| formula | system | functional | remark | net areal density of Ru atoms added per cycle at 100 °C [atoms/nm²] |
|---|---|---|---|---|
| thermal ALD of Ru on Ru(0001) from Ru(CH2CHCH2)2(cod), then chd | doses: 10 Pa for 2 s then 100 Pa for 10 s, with 5 s purges, chd: 1,3-cyclohexadiene, cod: 1,5-cyclooctadiene | a mean-field microkinetic model on RPBE//rev-vdW-DF2 (worse than guessing on published processes) | this model missed its lab check; the model has no sink for the precursor's carbon, so any that stays limits growth; no growth of Ru; that may be false, as this functional puts deposition too far uphill | 0.00 |